DFT results

compound  space group  system  theory  mean electronic relative permittivity  long-wavelength refractive index (mean over directions)  birefringence (extraordinary less ordinary index)
La2SeSHF  No. 156  1 + 1 superlattice  DFT (LDA)  6.986  2.643  -0.003